Q: What does DFT (r2SCAN) give for CaPdIn5 [P4/mmm]?
A: The density of states N(E) averaged over approximately EF ± 0.2 eV is 0.344 states/eV per atom.

Task: estimate the DFT (r2SCAN) result for Ti4RuAg [P4/mmm].
Answer: density of states N(E) averaged over approximately EF ± 0.2 eV 0.522 states/eV per atom, ħω_p (directional average) 3.430 eV, ħω_p,ab 3.848 eV, ħω_p,c 2.383 eV, directionally averaged resistivity–mean free path product 17.58 10⁻¹⁶ Ω m² and resistivity–mean free path product in the basal plane 13.91 10⁻¹⁶ Ω m²

Task: estimate the DFT (PBEsol) result for Pt₇Ni₂ [#162] ((112̄0) in-plane biaxial strain of +1.6%).
Answer: density of states N(E) averaged over approximately EF ± 0.2 eV 1.602 states/eV per atom, spin polarization ratio near the Fermi energy -41.85 %, highest spin magnetic moment among all atomic sites 0.895 Bohr magnetons, E(ε) − E(0) 8.805 meV atom⁻¹ and average in-plane normal stress (+ tensile, − compressive) 6.066 GPa

Q: What does r2SCAN+D3(BJ)-ATM give for ZrTi₃Ge₂ [#107]?
A: The density of states N(E) averaged over approximately EF ± 0.2 eV is 0.933 states/eV per atom.

Q: What does optB88-vdW give for Ba₂RhPd [#160] (+1.5% uniaxial strain parallel to [11̄00])?
A: The density of states N(E) averaged over approximately EF ± 0.2 eV is 0.665 states/eV per atom and the avg. Fermi velocity vF is 2.642 10⁵ m/s.

Task: estimate the TPSS result for VWCu₂ [#65].
Answer: density of states N(E) averaged over approximately EF ± 0.2 eV 1.064 states/eV per atom and avg. Fermi velocity vF 3.531 10⁵ m/s

Task: estimate the vdW-DF result for TaNi [#129] ((001) in-plane biaxial strain of +1.5%).
Answer: density of states N(E) averaged over approximately EF ± 0.2 eV 0.588 states/eV per atom, avg. Fermi velocity vF 4.199 10⁵ m/s, E(ε) − E(0) 5.714 meV atom⁻¹ and average in-plane normal stress (+ tensile, − compressive) 4.098 GPa

Q: What does DFT (LDA) give for Hf3TaC4 [I4/mmm]?
A: The density of states N(E) averaged over approximately EF ± 0.2 eV is 0.203 states/eV per atom.